* amorphous indium-gallium oxide (1:5 In:Ga), O atom (bonded to 1 In and 2 Ga; 2.56 Å from the defect) at an O vacancy (charge 0; the missing O was bonded to 2 In and 2 Ga; nearest metals Ga at 1.0 Å, Ga at 2.2 Å, In at 2.2 Å, In at 2.8 Å and Ga at 3.2 Å): HSE06 on r²SCAN geometries (remark: such values missed their lab check; a learned potential made the glass) oxygen-17 quadrupolar coupling C_Q 5.69 MHz
* Al(CH₃)₃F* → Al(CH₃)₃* + F* on C-precovered, Al-terminated Al₃Ta(110) (8.6 C/nm²), slab area 1.4 × 10⁻¹⁴ cm² per cell: optB88-vdW//rev-vdW-DF2 (remark: the same calculation in rev-vdW-DF2 missed its lab check on clean surfaces' barriers; the surface itself rearranges; the layer rearranges into a lower form than its reference; the layer has a lower arrangement that the search missed; counts from the reactant's rearranged layer; may include a further rebuilding of the surface; further bonds break past the saddle) Ea from the adsorbed reactant 0.96 eV